DFT results

Within RPBE on rescaled r2SCAN geometries, a free-standing 0.77 nm thick (0001) film of Al3Ir in P63/mmc, No. 194 (atomic layers: 6, termination: Al on both faces, as-cut spacing to next Al/Ir layer: 1.32 Å) is found to have a largest local magnetic moment on any atom of 0.10 μ_B, a lowest signed atom-resolved magnetic moment (positive along the largest moment) of -0.10 μ_B and a summed site magnetic moments Σm_i per 8-atom cell of 0.00 μ_B.

one adsorbed molybdenum atom at a step with a triangular microfacet (B type) on the (111) surface of silver was studied in transition-state theory on r2SCAN+rVV10 (remark: this method missed its lab check on barriers; the adatom is metastable, as it's lower once it enters or rearranges the surface; the prefactor is assumed, and may be tenfold off; only a scale, as the barrier is under 3 kT), where its exchange rate per path for step descent at 250 °C equals 8e+10 s⁻¹ and its exchange rate per path for step descent at 400 °C equals 1.4e+11 s⁻¹.

An ordered monolayer of the aminosilane C10H16F9NSi (O-H* + R-SiMe2(NMe2) → O-SiMe2R* + HNMe2, R = 1H,1H,2H,2H-perfluorohexyl) on α-Al2O3(0001) hydroxylated to 15.3 bridge-bonded OH per nm² (molecular coverage 3.41 nm⁻², 2 per periodic cell) was studied in optB88-vdW on rev-vdW-DF2 geometries (remark: this kind of calculation missed its lab check; such changes were mostly too negative), where its change in work function after coating, taken as the vacuum-level step with band bending neglected equals 2.37 eV.

surface decomposition of CH2CHCH2* to CH2CHCH* + H* on the Al termination of NiAl(100) was studied in harmonic transition-state theory on r2SCAN+rVV10//rev-vdW-DF2 (remark: the same calculation in rev-vdW-DF2 missed its lab check on barriers), where its log10(k1/s⁻¹), forward step, T = 200 °C equals 1.0, its log10(k1/s⁻¹), forward step, T = 300 °C equals 3.2, its log10(k1/s⁻¹), forward step, T = 400 °C equals 4.8 and its log10 kb (s⁻¹ per site, unit coverages) at 300 °C equals 2.5.

Within PBEsol on r2SCAN geometries, an interstitial Ir atom in hydrogenated amorphous carbon (a-C:H) containing 36 at.% H (-1 charge state, Fermi level at the middle of the gap, averaged over supercells using the most stable site in each) (remark: not checked against measurements; the glass is a bond-switching model; charge or spin leaves the guest in some cells) is found to have an E_sol (ref. bulk Ir) of 2.29 eV and an insertion energy relative to an isolated Ir atom of -6.09 eV.

Ba on the Al site in ordered AlSb0.5As0.5 in P-4m2, No. 115 (ordered alloy) was studied in r2SCAN+rVV10 with HSE06 band edges (remark: unreliable, as a larger cell changes the relaxation energy greatly; this method missed its lab check on levels), where its Franck-Condon shift dFC for capture of a hole by a center of charge -1 equals 0.18 eV and its average phonon energy for hole capture in charge state -1 equals 18 meV.

An O atom (bonded to 2 In and 1 Ga at 1.83 to 2.15 Å) in amorphous 2:1:3 indium-gallium-zinc oxide (quenched, defect-free, sample ID 5) was studied in HSE06 on r2SCAN geometries (remark: such values missed their lab check; a learned potential made the glass), where its ¹⁷O quadrupole coupling constant (C_Q) equals 3.48 MHz.

Within HSE06, a complex of vanadium on the Si site and F on the C site in 4H-silicon carbide in P63mc, No. 186 (4H polytype, charge +2, spin 1, on the hexagonal site of C and the quasi-cubic site of Si, about C1 symmetry, nucleus: Si with 4 C at 1.87 to 1.90 Å, 3.14 Å from the atom with the most spin, mean of 2 alike) (remark: the isotropic part lacks core polarization) is found to have a smallest-magnitude principal value of the ²⁹Si hyperfine tensor of -14.1 MHz, an intermediate-magnitude principal value of the ²⁹Si hyperfine tensor of -14.3 MHz and a largest-magnitude principal value of the ²⁹Si hyperfine tensor of -17.9 MHz.